{"compound": "tetragonal Cu2LiAsS4", "space_group": "I-42m", "method": "DFT (PBEsol)", "remark": "doubtful", "average electron effective mass [m0]": 0.18}
{"compound": "orthorhombic TiSi3C4", "space_group": "Amm2", "method": "GLLB-SC", "remark": "doubtful", "average electron effective mass [m0]": 0.60}
{"compound": "HfZrTi2Ni4Ge4", "space_group": "Pm", "method": "DFT (PBEsol)", "remark": "doubtful", "average electron effective mass [m0]": 0.77}
{"compound": "monoclinic Ca4SrS5", "space_group": "C2/m", "method": "DFT (PBEsol)", "remark": "doubtful", "average electron effective mass [m0]": 0.40}
{"compound": "Na2LiInBr2Cl4", "space_group": "P1", "method": "r²SCAN+D3(BJ)-ATM", "average electron effective mass [m0]": 0.81}
{"compound": "tetragonal ZnBeMg2Se4", "space_group": "I-42m", "method": "GLLB-SC", "average electron effective mass [m0]": 0.22}
{"compound": "SnSi4C5", "space_group": "I-4", "method": "DFT (PBEsol)", "remark": "doubtful", "average electron effective mass [m0]": 0.31}
{"compound": "tetragonal V2ScYO8", "space_group": "I-4m2", "method": "SCAN", "average electron effective mass [m0]": 1.15}
{"compound": "rhombohedral Al3InP2Sb2", "space_group": "R3m", "method": "optB88-vdW", "average electron effective mass [m0]": 0.09}
{"compound": "rhombohedral Ir3CoSb4S4", "space_group": "R3", "method": "r²SCAN+rVV10", "average electron effective mass [m0]": 0.50}
{"compound": "monoclinic ZnHg3S3Te", "space_group": "Pm", "method": "HISS", "average electron effective mass [m0]": 0.10}
{"compound": "rhombohedral Ba4N2ClI", "space_group": "R-3m", "method": "DFT (r2SCAN)", "average electron effective mass [m0]": 0.58}
{"compound": "cubic ScKFr2I6", "space_group": "Fm-3m", "method": "DFT (r2SCAN)", "remark": "doubtful", "average electron effective mass [m0]": 1.93}
{"compound": "rhombohedral Cs3SbS3", "space_group": "R3m", "method": "r²SCAN+D4", "average electron effective mass [m0]": 0.76}
{"compound": "tetragonal Ag2MgSiSe4", "space_group": "I-42m", "method": "DFT (PBEsol)", "average electron effective mass [m0]": 0.11}
{"compound": "rhombohedral HgCd3S3Se", "space_group": "R3m", "method": "GLLB-SC", "average electron effective mass [m0]": 0.11}
{"compound": "monoclinic Ca3PF3", "space_group": "P21/m", "method": "GAM", "average electron effective mass [m0]": 0.58}
{"compound": "Sb2Te5", "space_group": "Fdd2", "method": "BLYP", "average electron effective mass [m0]": 0.29}
{"compound": "tetragonal Bi3Mg4Rb", "space_group": "P4/mmm", "method": "TASK", "average electron effective mass [m0]": 0.40}
{"compound": "trigonal AlYAs2", "space_group": "P3m1", "method": "DFT (PBEsol)", "average electron effective mass [m0]": 0.12}
{"compound": "triclinic GaB4As3PSb", "space_group": "P1", "method": "DFT (PBEsol)", "remark": "doubtful", "average electron effective mass [m0]": 0.30}
{"compound": "tetragonal AuAgCs3I", "space_group": "I4/mmm", "method": "DFT (r2SCAN)", "average electron effective mass [m0]": 0.37}
{"compound": "Sr5CaGeO8", "space_group": "Immm", "method": "DFT (PBEsol)", "average electron effective mass [m0]": 0.38}
{"compound": "rhombohedral Sn2NaRbCl6", "space_group": "R3", "method": "SG4", "average electron effective mass [m0]": 0.96}